Computed values

- Si(001)-2×1 with adsorbed H on all spectator sites, band of the twist of SiH2 bonded to Cl and Sn (one mode per cell) at the reacting site after the step SiH2Cl2(g) → SiH2Cl* + Cl* (at the two atoms of one dimer (bare Si and bare Sn)), 2.4 nm² cell: GGA-PBEsol (remark: not checked against measurements; the product may have lower forms) IR band intensity per simulation cell (electric field along the surface normal) 0.3 km/mol
- In-Ga-Zn oxide (amorphous, 2:1:3 metal atomic ratio), O atom (bonded to 3 In and 1 Zn; 2.72 Å from the defect) at an O vacancy (charge +2; the missing O was bonded to 2 In and 2 Zn; nearest metals In at 2.3 Å, In at 2.6 Å, Zn at 2.7 Å, Zn at 3.0 Å and Zn at 3.1 Å): r²SCAN (remark: such values missed their lab check; a learned potential made the glass) ¹⁷O quadrupole coupling constant (C_Q) 2.29 MHz, EFG tensor asymmetry 0.38